DFT results

Formula & Symmetry & System & Theory & Average Bader charge of 3 Te atoms 2.9 Å from the defect center [e] & q$_{Bader}$(Te) for one atom 3.0 Å from the defect center [e] & Average Bader charge of 5 Cd atoms 4.6 Å from the defect center [e] & Average Bader charge of 7 Cd atoms 4.7 Å from the defect center [e] \\
\hline
zinc-blende CdTe & F-43m & Na on Cd's site, charge -1 & DFT (r2SCAN) & -0.72 & -0.72 & 0.60 & 0.60 \\